NaNiAsO4 (space group R-3) by r2SCAN+U => highest phonon frequency ω_max 959 cm⁻¹, frequency of the uppermost LO branch as q → 0 956 cm⁻¹, average phonon frequency 361 cm⁻¹, Debye temperature from the mean phonon frequency 693 K, maximum phonon gap 243 cm⁻¹, zero-point energy 67.2 meV/atom